Simulation summary

MnNi₃Ge₂ (P6₃/mmc) | DFT-r2SCAN | bulk modulus B 150 GPa
La₈Ge₅Se (I4̄) | DFT-r2SCAN | ΔHf -1.12 eV per atom
MnSnF4 (Cmc21), (100) surface | r²SCAN+U | surface formation energy 0.31 J m-2
Ba₃AsP₂ (P6̄2m) | r²SCAN+rVV10 | density 4.46 g/cm^3 | formation energy with respect to competing phases 24 meV per atom | cohesion energy 4.06 eV per atom
RbCO₂F (Pnma) | DFT-HSE06 | calculated minimum direct energy gap 7.14 eV
Ba₃CrO₅ (I4/mcm) | r²SCAN+U | ΔHf -2.80 eV per atom
Li₂Mn(CO₃)(PO₄) (P1̄) | r²SCAN+U (remark: the magnetic order is undecided) | maximum atomic magnetic moment μ_max 3.40 μB | net magnetization 0.00 T | magnetic energy difference ΔE = E_other − EFM (lowest-energy other order) 0.0 meV per magnetic atom
pyrochlore yttrium hafnate | DFT-r2SCAN | bulk modulus B 182 GPa